r2SCAN predicts that a Si dangling bond (backed by three Si, a centre of the Pb family) near the interface of SiO2 on Si0.75Ge0.25(110) coherently strained to Si (0.7 Å into the Si0.75Ge0.25 from interface 2, total charge 0, reaction: Si-H + H2O → Si-OH + H2) (remark: one path at one site in one model; the bonds that change differ from those named; the products have a lower arrangement; not checked against measurements) has an energy of the final state relative to the neutral passivated site alone and H2O in the gas of 0.75 eV.
HSE06 predicts that a Si dangling bond with three Si back-bonds in the near-interface region of Si(001) covered by Al2O3 (0.5 Å into the Si from interface 2, the lower (001) face of Si against Al2O3, total charge 0, reaction: among the atoms of Si-Cl + H2O, a step that breaks Si-Cl, Al-O and O-H and forms Si-O, Al-Cl and O-H) (remark: one path at one site in one model; the products have a lower arrangement; not checked against measurements) has an energy of the final state relative to the neutral passivated site alone and H2O in the gas of -0.16 eV.